DFT results

With DFT-PBE, we obtain for orthorhombic C3Nb2Ta (001) [#71] (14.3 Å thin film) a surface energy of 3.0 J/m².
Calculations on ZrN [Immm] with PW91 yield a density of states within about 0.4 eV of the Fermi level of 0.338 states/eV per atom.